DFT (r2SCAN) run on cubic O₃Tb₂ (space group #206) finished: one-dimensional rms displacement of Tb atoms at 298 K = 0.062 Å, one-dimensional rms displacement of O atoms at 298 K = 0.075 Å
DFT (r2SCAN) run on perovskite CaCsH₃ finished: one-dimensional rms displacement of Cs atoms at 298 K = 0.132 Å, one-dimensional rms displacement of Ca atoms at 298 K = 0.106 Å, one-dimensional rms displacement of H atoms at 298 K = 0.186 Å
DFT (r2SCAN) run on cubic Ag₃F₁₂Zn₄ (space group #204) finished: one-dimensional rms displacement of Ag atoms at 298 K = 0.122 Å, one-dimensional rms displacement of Zn atoms at 298 K = 0.089 Å, one-dimensional rms displacement of F atoms at 298 K = 0.126 Å
DFT (r2SCAN) run on BaSr2MgSi2O8 (space group P-3m1) finished: one-dimensional rms displacement of Ba atoms at 298 K = 0.095 Å, one-dimensional rms displacement of Sr atoms at 298 K = 0.078 Å, one-dimensional rms displacement of Mg atoms at 298 K = 0.070 Å, one-dimensional rms displacement of Si atoms at 298 K = 0.062 Å, one-dimensional rms displacement of O atoms at 298 K = 0.097 Å
DFT (r2SCAN) run on rhombohedral F₆ZnZr (space group #148) finished: one-dimensional rms displacement of Zn atoms at 298 K = 0.095 Å, one-dimensional rms displacement of Zr atoms at 298 K = 0.088 Å, one-dimensional rms displacement of F atoms at 298 K = 0.134 Å
r2SCAN+U run on trigonal BaIrMnO₆ (space group #149) finished: one-dimensional rms displacement of Ba atoms at 298 K = 0.096 Å, one-dimensional rms displacement of Mn atoms at 298 K = 0.073 Å, one-dimensional rms displacement of Ir atoms at 298 K = 0.069 Å, one-dimensional rms displacement of O atoms at 298 K = 0.095 Å
DFT (r2SCAN) run on X2-Er₂O₅Si (space group #15) finished: one-dimensional rms displacement of Er atoms at 298 K = 0.067 Å, one-dimensional rms displacement of Si atoms at 298 K = 0.063 Å, one-dimensional rms displacement of O atoms at 298 K = 0.086 Å
DFT (r2SCAN) run on GdVO4 (space group I41/a) finished: one-dimensional rms displacement of Gd atoms at 298 K = 0.067 Å, one-dimensional rms displacement of V atoms at 298 K = 0.064 Å, one-dimensional rms displacement of O atoms at 298 K = 0.085 Å
r2SCAN+U run on monoclinic CrF₅Sr (space group #15) finished: one-dimensional rms displacement of Sr atoms at 298 K = 0.091 Å, one-dimensional rms displacement of Cr atoms at 298 K = 0.082 Å, one-dimensional rms displacement of F atoms at 298 K = 0.157 Å
DFT (r2SCAN) run on antiperovskite InNTb₃ finished: one-dimensional rms displacement of Tb atoms at 298 K = 0.078 Å, one-dimensional rms displacement of In atoms at 298 K = 0.083 Å, one-dimensional rms displacement of N atoms at 298 K = 0.073 Å
r2SCAN+rVV10 run on orthorhombic AgNbRb₂S₄ (space group #70) finished: one-dimensional rms displacement of Rb atoms at 298 K = 0.189 Å, one-dimensional rms displacement of Ag atoms at 298 K = 0.182 Å, one-dimensional rms displacement of Nb atoms at 298 K = 0.118 Å, one-dimensional rms displacement of S atoms at 298 K = 0.154 Å
DFT (r2SCAN) run on orthorhombic Pd₂Si₃Y₃ (space group #63) finished: one-dimensional rms displacement of Y atoms at 298 K = 0.076 Å, one-dimensional rms displacement of Pd atoms at 298 K = 0.089 Å, one-dimensional rms displacement of Si atoms at 298 K = 0.081 Å